DFT results

According to r2SCAN+rVV10, the reaction BCl3 → BCl2* + Cl* on a-HfO2 with an OH site density of 6.7 sites/nm² (surface cell area 1.19 nm²) (remark: one patch of a glass that a learned potential made; other bonds change too) has a Bader charge of the reacting Hf atom at the transition state of 2.70 e, a Bader charge of the reacting O atom at the transition state of -1.56 e, a Bader charge of the reacting B atom at the transition state of 2.19 e and a Bader charge of the reacting Cl atom at the transition state of -0.71 e.
At the r2SCAN+rVV10 level, the reaction O-Hf(NEtMe)3* + H2O + H2O → O-Hf(NEtMe)2(OH)* + HNEtMe + H2O (co-reactant's ligand exchange; following O-H* + Hf(NEtMe)4 → O-Hf(NEtMe)3* + HNEtMe; the grafted Hf is bonded to one O and one OH of the surface) on α-cristobalite SiO2(101) with 4.9 single silanols per nm² (1.63 nm² cell) shows a Bader charge of the reacting Hf atom at the transition state of 2.56 e and a Bader charge of the reacting N atom at the transition state of -1.24 e.
At the r2SCAN+rVV10 level, the ligand transfer F* + HCl → Cl* + HF, which hands Cl to a top Hf atom (originally bonded to 6 F) on HfF4(100) (1.52 nm² cell) shows a Bader charge of the reacting Hf atom at the transition state of 2.90 e, a Bader charge of the reacting F atom at the transition state of -0.70 e, a Bader charge of the reacting H atom at the transition state of 0.54 e and a Bader charge of the reacting Cl atom at the transition state of -0.49 e.
At the r2SCAN+rVV10 level, the reaction Hf(NMe2)4 → Hf(NMe2)3* + NMe2* (Hf(NMe2)4 = tetrakis(dimethylamido)hafnium) at a full inhibitor layer of benzotriazole (bound by benzotriazole → C6H5N3*; 1.9 per nm²) on clean Ru(0001) surface (surface cell area 1.57 nm²) (remark: an unconfirmed saddle) shows a Bader charge of the reacting Hf atom at the transition state of 2.40 e and a Bader charge of the reacting N atom at the transition state of -1.10 e.
According to r2SCAN+rVV10, the reaction HfCl4 → HfCl3* + Cl* at a full inhibitor layer of pivalic acid (bound by tBuCOOH → C5H9O2* + ½ H2; 3.4 per nm²) on clean Cu(111) surface (surface cell area 1.48 nm²) (remark: the inhibitors move aside, over an unknown barrier) has a Bader charge of the reacting Hf atom at the transition state of 2.44 e and a Bader charge of the reacting Cl atom at the transition state of -0.58 e.